Computed values

Within r2SCAN, AuCo3Si6 (space group R-3m, rhombohedral) is found to have an average volume of cobalt atoms by Bader partitioning of 13.0 Å3, an average volume of gold atoms by Bader partitioning of 21.8 Å3 and an average volume of silicon atoms by Bader partitioning of 12.3 Å3.
Ir8NiRh2 (space group C2/m, monoclinic) was studied in r2SCAN, where its theoretical band gap equals 0.00 eV.
Mg4VRh5 (space group P4/mmm) was studied in r2SCAN, where its Drude plasma energy ħΩ_p equals 4.15 eV, its rms electron group velocity at E_F equals 4.33 ×10⁵ m/s, its resistivity–mean free path product (ρλ) equals 13.8 ×10⁻¹⁶ Ω m², its minimum plasma energy ħω_p equals 2.97 eV, its largest principal plasma frequency equals 4.63 eV and its best-axis ρλ equals 11.3 ×10⁻¹⁶ Ω m².
Hf3Ni2PtZn3 (space group P-62m, hexagonal) was studied in r2SCAN, where its ρλ figure of merit along the worst transport axis equals 18.8 ×10⁻¹⁶ Ω m².